DFT results

compound  system  functional  remark  defect charge state in electronic equilibrium with the electrode [e]
H interstitial in a stack of amorphous HfO$_{2}$ between two TiN(001) electrodes with 5.2 more O per nm²  distance 6.1 Å to the electrode's outermost atomic plane, interface 1, in the a-HfO$_{2}$ layer, 8.6×10¹³ cm⁻²  HSE06  one site in one model; the charge is unsure  1